First-principles data

Crystal, Symmetry, Case, Method, Remark, Hole mass (harmonic mean over directions) [m_e]
AsGd2O8V, "Pmma, no. 51", superlattice with a 2 + 2 repeat, DFT-HSE06, doubtful, 1.682
Al2AsPRb2, "P2/m, no. 10", superlattice with a 1 + 1 repeat, DFT-r2SCAN, -, 0.460
S2Se2SrY2, "P2, no. 3", superlattice with a 2 + 2 repeat, WC, -, 0.631
Al2As2GaInSb2, "P1, no. 1", -, EV93, -, 0.165
Mg2SSe3Zn2, "Cm, no. 8", -, GLLB-SC, -, 0.426
AsIn4P2Sb, "I-4, no. 82", -, TASK, -, 0.158
As2GaH2InRb2, "P3m1, no. 156", superlattice with a 1 + 1 repeat, DFT-r2SCAN, -, 0.224
Hg2InLiS2Se2, "C2, no. 5", superlattice with a 1 + 1 repeat, AM05, -, 0.266